Simulation summary

Co3 Os1 (space group P-6m2)
functional: r²SCAN
shear modulus μ: 119 GPa
tensile modulus: 310 GPa

As1 In2 Li1 S2 (space group I-4m2)
functional: r²SCAN+rVV10
shear modulus μ: 21 GPa
tensile modulus: 56 GPa